trigonal ScInCrWO$_{8}$ (space group P3m1) was studied in HSE06+BSE, where its binding energy of the first direct exciton equals 1.701 eV, its lowest bright exciton energy equals 2.377 eV and its threshold energy for strong absorption (10 per micrometer) equals 2.354 eV.
Within DFT-PBEsol, a neutral Au vacancy in Ca2AuO2Br (space group R-3m) (24-atom cell) is found to have a total magnetization of the cell of 1 μB and a highest spin magnetic moment among all atomic sites of 0.191 μB.
A (100)-oriented surface of monoclinic MgGaAs (space group C2) (11.1 Å thick film) was studied in DFT (r2SCAN) (remark: doubtful), where its computed lowest direct band-gap energy E$_{dir}$ equals 0.230 eV.
Within hybrid DFT (HSE06), $\mathrm{Cd_{Zn}}$ (site 1 of 3) in 6H-ZnS (1 out of 24) is found to have a computed maximum bandgap in the neighbourhood of the Fermi energy of 3.222 eV and a computed E$_{LUMO}$ − E$_{HOMO}$ of 3.222 eV. As measured, undoped ZnS (6H, P63mc) has a band gap of 3.84 eV.
Ti2Al (space group Pnma) was studied in DFT (r2SCAN), where its electronic density of states near the Fermi level (within about 0.4 eV) equals 0.883 states/eV per atom.
Within DFT (r2SCAN), $\mathrm{C_{N}}$ (next to 2 Hf, 3 Sc and 1 Zr) in rhombohedral Sc$_{4}$Hf$_{3}$ZrN$_{8}$ (space group R$\bar{3}$m) (1 out of 16) is found to have an electronic density of states near the Fermi level (within about 0.4 eV) of 0.208 states/eV per atom.
orthorhombic PbCdSn$_{2}$Se$_{4}$ (space group Cccm) was studied in WC (remark: doubtful: it includes the strain energy of another functional's geometry), where its E$_{f}$ equals -0.51 eV atom⁻¹.
Within DFT (r2SCAN), orthorhombic Mg$_{3}$ZnO$_{4}$ (space group Imm2) is found to have an E$_{f}$ of -2.58 eV atom⁻¹.
Within DFT (LDA), a (100)-oriented surface of orthorhombic RbBaBr$_{3}$ (space group Pmmn) (4.9 Å thick film) is found to have a computed band-gap energy of 3.94 eV.
Within DFT (r2SCAN), the (100) surface of NbNiAs (space group Pnma) (9.4 Å film) is found to have an electronic density of states near the Fermi level (within about 0.2 eV) of 0.628 states/eV per atom.
The (001) surface of Cs2PaF7 (space group C2/c) (3.5 Å film) was studied in DFT-PBEsol, where its specific surface energy equals 0.12 J/m².
$\mathrm{Si_{As}}$ in tetragonal InGa$_{2}$AlAs$_{4}$ (space group I$\bar{4}$2m) (1 out of 16) was studied in DFT (r2SCAN), where its lattice parameter a equals 5.755 Å, its c equals 11.63 Å, its average of the 4 shortest interatomic distances from the doping site equals 2.464 Å and its atomic volume change ΔΩ/Ω$_{0}$ equals -0.089 %.
$\mathrm{Mg_{Li}}$ in tetragonal Li$_{2}$CaZrAs$_{4}$ (space group P4mm) (12.5% Mg-doped) was studied in optB88-vdW, where its electronic density of states near the Fermi level (within about 0.4 eV) equals 0.248 states/eV per atom.
Neutral $\mathrm{C_{i}}$ in tetragonal LaIrCoP$_{2}$ (space group I$\bar{4}$m2) (25-atom cell, μ$_{i}$ = μ$_{i}$(pure element)) was studied in DFT (r2SCAN), where its defect formation enthalpy ΔH$_{f}$ equals 0.42 eV.
Neutral $\mathrm{H_{i}}$ in rhombohedral Ag$_{3}$PO$_{4}$ (space group R3c) (supercell of 32 atoms) was studied in hybrid DFT (HSE06), where its computed maximum bandgap in the neighbourhood of the Fermi energy equals 1.477 eV and its computed E$_{LUMO}$ − E$_{HOMO}$ equals 0.000 eV.
Mg2Zr2Ti (space group I4/mmm) was studied in DFT (r2SCAN), where its lattice parameter a equals 3.044 Å, its c equals 23.47 Å, its mass density equals 4.259 g/cm3, its mean nearest-neighbour (NN) spacing equals 3.021 Å and its minimum distance between any two atoms equals 3.006 Å.
Within DFT (r2SCAN), $\mathrm{Sr_{Bi}}$ in rhombohedral Bi (1 out of 32) (remark: doubtful) is found to have a substitution energy of -1.14 eV.
Within hybrid DFT (HSE06), a neutral Mg vacancy in Sr2MgAu4Si3 (space group P-4m2) (40-atom cell) is found to have an electronic density of states near the Fermi level (within about 0.4 eV) of 0.300 states/eV per atom.
Within r²SCAN+rVV10, Hf3SnO8 (space group C2/m) is found to have a computed maximum bandgap in the neighbourhood of the Fermi energy of 3.436 eV and a computed E$_{LUMO}$ − E$_{HOMO}$ of 3.436 eV.
Within DFT (r2SCAN), $\mathrm{Ru_{Si}}$ in alpha-FeSi$_{2}$ (1 out of 16) is found to have a lattice parameter a of 2.673 Å, a c of 5.187 Å and an atomic volume change ΔΩ/Ω$_{0}$ of 1.002 %.
Within rVV10, a sheet of Bi3Sb3S2Te7 (space group P1) (1 layer) is found to have a conduction-band effective mass of 0.12 m_0.
Within hybrid DFT (HSE06), a (101)-oriented surface of tetragonal Sc$_{5}$RhAg$_{4}$ (space group P4/mmm) (13.0 Å thick film) is found to have a computed band-gap energy of 0.00 eV.
A neutral C vacancy (site 2 of 2) in CaCO3-IIIb (space group P-1) (40-atom cell) was studied in DD-r²SCANH, where its computed maximum bandgap in the neighbourhood of the Fermi energy equals 7.678 eV and its computed E$_{LUMO}$ − E$_{HOMO}$ equals 7.678 eV.
trigonal Sn$_{3}$PtS$_{8}$ (space group P$\bar{3}$m1) was studied in HSE06+D3, where its computed band-gap energy equals 2.40 eV.